First-principles data

Calculations on the band of the Mo-Cl stretch of Cl bonded to Co and Mo (mixed with the symmetric Co-O stretch of O bonded to two Co and Mo; 2 modes per cell) at the reacting site after the step MoO2Cl2 → MoOCl2* + O* on bare Co(0001) (0.8 nm² cell) with r²SCAN+rVV10 (remark: not checked against measurements; the product may have lower forms) yield an infrared intensity (per cell, field normal to the surface) of 4.8 km/mol.

Calculations on the reaction Co(CO)$_3$(NO)* → Co(CO)$_3$* + NO* on the Co/Si termination of CoSi(100) precovered by N(CH$_3$)$_2$ at 2.6 per nm² (1.17 nm² cell) with harmonic transition-state theory on RPBE//rev-vdW-DF2 (remark: the layer rearranges into a higher form than its reference, and a lower one may exist; no saddle, as the path falls straight to the products; may be too fast, as any rise to the separated fragments isn't counted) yield a log10 of the reaction probability per collision from the gas (300 °C, if the layer doesn't block it) of -7.7.

Calculations on the nitrogen-phosphorus pair (N$_{\mathrm{O}}$–P$_{\mathrm{Si}}$) in ZrSiO$_4$ (space group I4$_1$/amd) (charge +1, spin 1/2, about Cs symmetry, nucleus: N with 1 P at 1.63 Å and 2 Zr at 2.26 to 2.33 Å, part of the defect and with the most spin) with DD-PBE0 on HSE06 geometries yield an isotropic ¹⁴N hyperfine coupling a of 24.7 MHz, an axial ¹⁴N hyperfine coupling b (A∥ = a + 2b) of 38.8 MHz, a quadrupole coupling eQVzz/h of ¹⁴N of 5.44 MHz and a net spin on the atom (in its Voronoi cell) of 0.844 electrons.

Calculations on Ba,Ta-codoped polar orthorhombic HfO$_2$ (Pca2₁) with 6.25% Ba and 12.5% Ta on the cation sites (stress-free, one quasi-random Hf26Ta4Ba2O64 cell, uniform polarization reversal with oxygen crossing the cation planes, through Pbcm) with PBEsol (remark: the same calculation in r2SCAN+rVV10 missed its lab check; real films switch at far lower fields) yield an intrinsic coercive field from the path's steepest slope (forward) of 15.0 MV/cm and an intrinsic coercive field from the path's steepest slope (backward) of 16.6 MV/cm.

Calculations on a random atom in amorphous 2:1:1 indium-gallium-zinc oxide (defect-free) with r²SCAN ΔSCF (remark: not checked against measurements; a learned potential made the glass) yield a core-level Ga 2p binding-energy shift (relative to its element's mean in the defect-free film, mean over 16 sites) of -0.07 eV, a core-level Ga 2p binding-energy shift (relative to its element's mean in the defect-free film, lowest of 16 sites) of -0.45 eV, a core-level Ga 2p binding-energy shift (relative to its element's mean in the defect-free film, highest of 16 sites) of 0.42 eV, a scatter (1σ) of the core-level Ga 2p binding-energy shift (over 16 sites) of 0.24 eV and a core-level Ga 2p binding-energy shift (relative to its element's mean in the defect-free film, mean over the 10 sites where it's bonded to 4 O) of -0.09 eV.

Calculations on the reaction MeOH → OMe* + H* (dissociative adsorption) on bare monoclinic HfO$_2$(-111) (1.31 nm² cell) with RPBE//r²SCAN+rVV10 (remark: not checked against measurements) yield an adsorption energy before reaction (negative if bound) of -0.58 eV and a reaction energy (from the separated reactants to the product) of -0.63 eV.

Calculations on Cu on Y's site in cubic Y2O3 (space group Ia-3) (charge -2, on the Y site with 6 O at 2.25 to 2.33 Å, atom: O with 3 Y at 2.13 to 2.22 Å, 2.6 Å from the defect) with r2SCAN yield a Bader charge of O (ground state) of -1.43 e and a change in the Bader charge of O (from the perfect crystal) of 0.04 e.

With r²SCAN molecular dynamics, we obtain for a recoiling Te atom in Sb2Te3 (tetradymite structure, bonded to 3 Sb, 140-atom cell at 0 K, at r2SCAN+rVV10's lattice, kicked about 3° off [0001], 53° from pointing at a bonded neighbour, on a line that passes 2.3 Å from the Te atom 3.8 Å ahead) (remark: not checked against measurements; an atom ends near the limit at which its site counts as vacant) a threshold displacement energy (for a Frenkel pair, not necessarily of the struck atom) of 11.4 eV.